Computed values

When skutterudite PrRu4P12 is calculated with r²SCAN (remark: 4f levels left out), the theoretical band gap is 0.0 eV. Experimentally, it has an optical gap of 0.01 eV (skutterudite, approximate, insulating phase below metal-insulator transition near 60 K, optical measurements).

When Sr2SnSe4 (Ama2) is calculated with r2SCAN + spin-orbit coupling, the valence spin splitting is 0.00 meV, the valence spin splitting coefficient α is 0.08 eV Å and the conduction spin splitting is 0.00 meV.